Simulation summary

Formula & Symmetry & Method & Calculated energy band gap [eV] \\
\hline
Cr(Se2O5)(SeO4) & Cc & DFT-HSE06 & 1.69 \\
Pb3Fe2F12 & P-1, #2 & DFT-HSE06 & 4.39 \\
ScSiTe3 & P-31m, #162 & DFT-HSE06 & 1.24 \\
CdBi2 & C2/m, #12 & r2SCAN+rVV10 & 0.00 \\
FeSb(P2O7)2 & Pna21, #33 & DFT-HSE06 & 4.23 \\
SrBi6O4(PO4)4 & P-1, #2 & DFT-HSE06 & 4.93 \\
C17H12FNO & P-1, #2 & r2SCAN+rVV10 & 2.86 \\
Li3ScRh2O6 & C2/m & DFT-HSE06 & 3.43 \\
xanthiosite (Ni3(AsO4)2) & - & r2SCAN+U & 3.23 \\
cubic Laves phase YbFe2 & - & DFT-r2SCAN & 0.00 \\
NaRh2SiP & I4mm, #107 & DFT-HSE06 & 0.00 \\
K2TiTeO6 & R3, #146 & DFT-HSE06 & 4.13 \\
Y2WMoSi2C & Cm, #8 & DFT-r2SCAN & 0.00 \\
Eu2TaN3 & Cmc21, #36 & DFT-r2SCAN & 0.00 \\
Gd2Zn2SbAsO2 & P4mm, #99 & DFT-HSE06 & 1.19 \\
Mo2P4O15 & P21/c, #14 & DFT-HSE06 & 3.38 \\
Nb3V4W2 & P-3m1 & DFT-r2SCAN & 0.00 \\
SbICl8 & P41, #76 & r2SCAN+rVV10 & 1.91 \\
TlCuPO4 & C2/c & DFT-HSE06 & 3.43 \\
Ra2FeTaO6 & Fm-3m & DFT-HSE06 & 3.21 \\
ordered Zr0.25Ti0.75Se2 & R-3m, #166 & DFT-HSE06 & 0.12 \\
YbFe(OH)2Cl2 & Cm & DFT-HSE06 & 1.18 \\
LaPuNI2Br & C2/m, #12 & r2SCAN+rVV10 & 0.77 \\
Rb2PdPt2S4 & Fmmm, #69 & DFT-HSE06 & 1.82 \\